Pb5SnSe6 (space group P-3m1), +3% [0001] uniaxial strain / HSE06 / atomic volume 29.3 Å3/atom